* (101) surface of α-cristobalite SiO2 with 4.9 Q³ silanols/nm², band of the C-C stretch of CH bonded to two C (mixed with the bend of CH bonded to two C; the 3rd highest in wavenumber of 4 such; one mode per cell) at the reacting site after the step O-H* + SiPh(OMe)3 → O-SiPh(OMe)2* + MeOH, supercell cross-section 1.6 nm²: PBEsol (remark: another conformer than in r2SCAN+rVV10; the product may have lower forms) ⟨d⟩ of the stretching bonds 1.403 Å